Calculated properties

At the MACE-MPA-0 (machine-learned potential) level, Li2SnN2 (space group P-3m1) shows a lowest optical-branch frequency at the BZ center (negative for an imaginary mode) of 212.2 cm-1.
At the Stillinger-Weber (force field) level, SSeZn₂ (space group Cm) shows an average volume per atom of 21.5 Å³ per atom.
At the PET-OMAD-S (machine-learned potential) level, Cu₂MgTe₃ (space group P3m1) shows an E_f of -0.19 eV per atom.
According to GGA-PBE, Cs3Rb3O2Br2 (space group Fmmm) (+3% biaxial strain in the (001) plane) has an elastic strain energy of 6.759 meV/atom and a ⟨σ_∥⟩ (tension positive) of 0.929 GPa.
According to SevenNet-l3i5 (machine-learned potential), GeO₈SiSn₂ (space group P2/m) has an average volume per atom of 10.7 Å³ per atom.
According to GW (G₀W₀@PBE), AlGaSb₂ (space group P3m1) (uniaxial strain ∥ [11̄00]: +1.5%) has a computed energy gap of 0.69 eV.
According to rev-vdW-DF2, Ge2Al2Te5 (space group P-3m1) has an average volume per atom of 27.3 Å³ per atom.
At the CHGNet 0.3.0 (machine-learned potential) level, Cl₄CsK₃ (space group Pm3̄m) (+1.6% biaxial strain in (001), no Poisson relaxation) (remark: without LO-TO splitting) shows a highest Γ-point phonon frequency of 159 cm-1.